compound	space group	system	functional	remark	result
gaseous Si(NEt2)	-	name: (diethylamido)silicon	B2GP-PLYP-D3(BJ)//ωB97X-D3(BJ)	not checked against measurements; a ground state's spin is unsure; more diffuse functions might bind the anion more	EA_adiab 0.08 eV; vertical detachment energy of the anion 0.14 eV
iridium (Ir)	Fm-3m, #225	substrate-free layer, 1.09 nm thick, parallel to the (110) plane, slab of 8 atomic layers, ordered H adlayer (9.5 atoms/nm²) on the top surface, 300 K, transport along [1-10]	RPBE on rescaled r²SCAN geometries	not checked against measurements; for the clean film: a lower magnetic state may have been missed; for the clean film: functionals differ widely on its moments	ballistic conductance ratio G/G_clean (same crystallographic direction) 0.973